First-principles data

cubic AgAsBa<sub>2</sub> (Fm-3m, no. 225) / MS2 / volume per atom 32.2 A^3/atom
trigonal Al<sub>3</sub>Cu<sub>2</sub> (P-3m1, no. 164), +3.6% shear strain between [11-20] and [0001] / EAM (force field) / lowest ω<sub>opt</sub>(Γ) (< 0 if imaginary) 173.0 cm⁻¹
tetragonal CsKLi<sub>2</sub>S<sub>2</sub> (P4mm, no. 99) / PET-MAD-S 1.6 (machine-learned potential) / elastic modulus C<sub>44</sub> 10.39 GPa / Poisson's ratio (Voigt–Reuss–Hill average) 0.235 / v<sub>L</sub> (polycrystal) 3.860 km s⁻¹ / polycrystalline transverse sound velocity 2.270 km s⁻¹ / elastic Debye temperature θ<sub>D</sub> 258.1 K
Mg2Pd3As (R-3m) / r2SCAN / volume per atom 16.6 A^3/atom
tetragonal NbO<sub>8</sub>Si<sub>2</sub>Y (I-4, no. 82) / PET-OMat-S+D3(BJ) (machine-learned potential) / elastic modulus C<sub>44</sub> 78.68 GPa / Poisson's ratio (Voigt–Reuss–Hill average) 0.303 / v<sub>L</sub> (polycrystal) 8.296 km s⁻¹ / polycrystalline transverse sound velocity 4.409 km s⁻¹ / elastic Debye temperature θ<sub>D</sub> 678.8 K
tetragonal Ga<sub>2</sub>PtRu (P4/mmm, no. 123) / PBEsol / room-temperature resistivity 13.9 micro-ohm cm
cubic MgPdPt<sub>6</sub> (Fm-3m, no. 225) / LDA / Hill-averaged shear modulus G<sub>H</sub> 83.31 GPa / Hill Young's modulus E<sub>H</sub> 225.9 GPa / elastic modulus C<sub>11</sub> 337.7 GPa / elastic modulus C<sub>12</sub> 222.4 GPa / elastic modulus C<sub>44</sub> 106.6 GPa / Poisson's ratio (Voigt–Reuss–Hill average) 0.356
hexagonal C<sub>2</sub>GaPZr<sub>4</sub> (P-6m2, no. 187) / r2SCAN / formation energy per atom -1.06 eV per atom
tetragonal Mg<sub>4</sub>RbSb<sub>3</sub> (P4/mmm, no. 123), at 8 GPa / PET-MAD-S 1.6+D3(BJ) (machine-learned potential) (remark: without LO-TO splitting) / highest phonon wavenumber at q = 0 (without LO–TO splitting) 328 cm⁻¹
tetragonal BiFFr<sub>2</sub>H<sub>5</sub>Rb (I4mm, no. 107) / HSE12 (remark: doubtful) / harmonic average of the effective mass of holes over crystal directions 1.810 m_0
tetragonal Al<sub>3</sub>NP<sub>2</sub> (P-4m2, no. 115), +1.5% uniaxial strain along [001] / r2SCANh / theoretical E<sub>g</sub> 1.15 eV
rhombohedral Ge<sub>2</sub>Mo<sub>3</sub>V<sub>3</sub> (R32, no. 155) / r2SCAN / unit-cell edge length a 6.833 angstrom / lattice constant c 8.354 angstrom / crystallographic density D<sub>x</sub> 8.640 g/cc / mean NN distance 2.475 angstrom
rhombohedral CdO<sub>8</sub>Zn<sub>3</sub> (R-3, no. 148) / MACE-MPA-0 (machine-learned potential) / volume per atom 10.9 A^3/atom
CdBe4S4Se (R3m) / HSE06 / theoretical E<sub>g</sub> 1.80 eV
triclinic AlCdGaNa<sub>2</sub>S<sub>8</sub>Zn<sub>3</sub> (P1, no. 1), on the lattice of Ag2CdZn3AlGaS8 / PBEsol (remark: without LO-TO splitting) / highest phonon wavenumber at q = 0 (without LO–TO splitting) 465 cm⁻¹
BP (P42/mnm) / EV93 / theoretical E<sub>g</sub> 0.64 eV [experiment: BP (adamantine, F-43m): band gap 2.0 eV (300 K)]
NaCa2AsO (P4/mmm) / HSE06 / theoretical E<sub>g</sub> 1.70 eV
orthorhombic CoFeNi<sub>4</sub>Pt<sub>2</sub> (C222, no. 21) / PBEsol / bulk modulus 237 GPa
rhombohedral SSeSn<sub>4</sub>Te<sub>2</sub> (R-3m, no. 166) / PBEsol / Hill-averaged shear modulus G<sub>H</sub> 30.89 GPa / Hill Young's modulus E<sub>H</sub> 77.39 GPa / elastic modulus C<sub>11</sub> 92.71 GPa / elastic modulus C<sub>12</sub> 26.80 GPa / elastic modulus C<sub>13</sub> 39.78 GPa / elastic modulus C<sub>33</sub> 72.05 GPa
trigonal HfSe<sub>3</sub>SnTe (P3m1, no. 156) / HSE06+D3(BJ) / formation energy per atom -0.85 eV per atom
cubic AgPdTi<sub>6</sub> (Pm-3, no. 200) / optPBE-vdW / formation energy per atom -0.16 eV per atom
ScZnRhO4 (Imma), +0.75% biaxial strain in the (100) plane / r2SCAN / unit-cell edge length a 6.085 angstrom / unit-cell parameter b 6.202 angstrom / lattice constant c 8.469 angstrom / crystallographic density D<sub>x</sub> 5.761 g/cc / mean NN distance 2.008 angstrom / shortest Rh–neighbor distance in the first coordination shell 2.073 angstrom
triclinic FLaO<sub>3</sub>Se (P-1, no. 2) / M08-SO / theoretical E<sub>g</sub> 8.08 eV
triclinic GeP<sub>3</sub>SbSiZn<sub>2</sub> (P1, no. 1) / r2SCAN (remark: doubtful) / mean electronic dielectric constant ε<sub>∞</sub> 11.68 / static refractive index n(0) averaged over directions 3.418
MgZnHg2O4 (P-1) / AM05 / volume per atom 12.9 A^3/atom
tetragonal Co<sub>3</sub>CuNi<sub>2</sub> (P4/mmm, no. 123) / HSE06 / theoretical E<sub>g</sub> 0.00 eV
Ni4InAl3 (P4/mmm) / PBEsol / lowest ω<sub>opt</sub>(Γ) (< 0 if imaginary) 92.22 cm⁻¹ / e-ph resistivity at 300 K (I ∥ ab) 7.001 micro-ohm cm / phonon contribution to the c-axis resistivity at 300 K 9.880 micro-ohm cm / electron-phonon coupling constant λ 0.323 / electron mean free path at 300 K 14.87 nm
rhombohedral In<sub>6</sub>Si<sub>5</sub> (R-3c, no. 167) / r2SCAN+D3(BJ)-ATM / average electron effective mass 0.06 m_0
triclinic Mo<sub>2</sub>W (P-1, no. 2), +1.5% biaxial strain in the (010) plane / EAM (force field) (remark: without LO-TO splitting) / highest phonon wavenumber at q = 0 (without LO–TO splitting) 276 cm⁻¹
tetragonal Co<sub>4</sub>Mn<sub>3</sub>Mo (I4/mmm, no. 139) / PBEsol (remark: doubtful) / volume per atom 11.0 A^3/atom
tetragonal CdInLa<sub>2</sub> (P4/mmm, no. 123) / r2SCAN / volume per atom 30.8 A^3/atom
cubic Au<sub>4</sub>PdYb (F-43m, no. 216) / PBEsol (remark: doubtful: two programs disagree under PBEsol) / density of electronic states g(E) within roughly 0.2 eV on either side of the Fermi level 2.479 states/eV per atom